Computed values

formula & symmetry & theory & reciprocal of the direction-averaged inverse hole effective mass [m0] & Hill shear modulus [GPa] & E_Hill [GPa] & Poisson's ratio (Voigt–Reuss–Hill average) & polycrystalline longitudinal elastic wave velocity v_l [km/s] \\
\hline
RhAsP & #4 & GGA-PBEsol & 0.490 & 99.03 & 248.4 & 0.254 & 6.438 \\